Computed values

Compound & Symmetry & Case & Theory & Sn offset from the closest perfect-lattice Si site [angstrom] \\
\hline
CoSi2 & Fm-3m & Sn on Si's site near Si on Co's site & r2SCAN & 0.04 \\